DFT results

Task: estimate the PBE result for a Ta2W(110) slab (space group P4/mmm, no. 123) (t_film = 6.9 Å).
Answer: computed band gap 0.00 eV

Q: What does r²SCAN give for Ru2PtCoAl2 (space group P4mm, no. 99)?
A: The computed band gap is 0.00 eV.

Task: estimate the PBE result for Na2Au2PbGe (space group Cm).
Answer: lowest optical phonon at the zone centre (negative if imaginary) 38.80 cm⁻¹

Q: What does LAK give for In2GeSiO7 (space group Cm, no. 8)?
A: The mean electron mass is 0.32 m_e.

Task: estimate the revTPSS result for an In3AsSb2(010) slab (space group Imm2, no. 44) (t_film = 6.8 Å) (remark: doubtful: it includes the strain energy of another functional's geometry).
Answer: surface energy 0.42 J/m2

Task: estimate the PET-OMat-S (machine-learned potential) result for a neutral vacant lithium site (VLi) in NaLiNb2O6 (space group R3, no. 146) (pure-element reservoirs, 40-atom supercell).
Answer: defect formation energy 3.88 eV

Q: What does MACE-MPA-0 (machine-learned potential) give for a neutral Mn-on-Al antisite in Cu2Sb-type MnAlGe (space group P4/nmm) (24-atom cell, from the pure elements)?
A: The defect formation energy is 0.78 eV.

Task: estimate the GLLB-SC result for wurtzite Si0.5Ge0.5.
Answer: computed smallest direct gap 0.807 eV